DFT results

H1 La2 Li1 O3 (010) surface (space group Immm), film thickness 5.6 Å | HSE06 hybrid DFT | ionisation energy 4.11 eV